HSE gives W on Si's site near the interface of Si4O5N2 on Si(001) (1.4 Å into the amorphous Si4O5N2 from interface 2, at a site bonded to 1 N + 3 O, Fermi level at the VBM of Si, against bcc W and Si) (remark: one site in one model; includes a wider rearrangement of the stack; its rebonding leaves an atom further out short of a bond; a hybrid's energy for a metal is a doubtful reference; not checked against measurements) a formation energy (charge -1) of 6.02 eV and a formation energy (charge -2) of 7.57 eV.
PBEsol ΔSCF on r2SCAN+rVV10 geometries predicts that a Cl atom (bonded to Al, and to Si of the surface; one of 2 alike) of intact adsorbed AlMeCl2 on adsorbate-free (111) surface of CoSi₂ with Si/Co/Si as its top three atomic layers (adsorbate coverage of 0.91 per nm²) (remark: not checked against measurements; at best metastable, as a reacted form is lower) has a core-level Cl 2p3/2 binding-energy shift (relative to Cl bonded to Al in gaseous AlMeCl2, after adding the adsorbate-free surface's work function) of -1.66 eV.